Simulation summary

formula & space group & system & method & remark & net spin magnetization integrated over the cell [μ_B] & maximum spin magnetic moment on a single atom [μ_B] \\
\hline
CaCoF5 & C2/c & Bi substituting for Ca, 1 in 4 & optB86b-vdW & not the ground state & 15 & 3.029 \\
kyanite (Al2SiO5) & - & Zn dopant on an Al site (ZnAl) (site 2 of 4), 1 in every 8 substituted & PBEsol & - & 0.995 & 0.234 \\
orthorhombic Y3ScO6 & Cmc2_1, #36 & Hf dopant on a Sc site (HfSc), 1 in every 4 substituted & r2SCAN & - & 1 & 0.118 \\
YSc2N3 & Cmcm & Si substituting for N (next to 2 Sc and 3 Y), 1 in 18 & PBEsol & - & 1 & 0.289 \\
monoclinic GdBiO3 & Cm, #8 & N dopant on an O site (NO) (site 4 of 4), 8.33% N doping & GAM & - & 29 & 6.752 \\
wurtzite-derived Mg2PN3 & - & Co dopant on a Mg site (CoMg), 1 in every 12 substituted & r2SCAN+rVV10 & - & 3 & 2.447 \\
MnCr2S4 & P-1 & neutral Mn interstitial, 28-atom cell & r2SCAN & doubtful: the moment doesn't fit the electron count, so bands are partly filled on this k-mesh & 3.329 & 4.100 \\
monoclinic Ba2TaN3 & C2/c, #15 & C dopant on a N site (CN) (site 1 of 4), 1 in every 12 substituted & LDA & - & 1.002 & 0.214 \\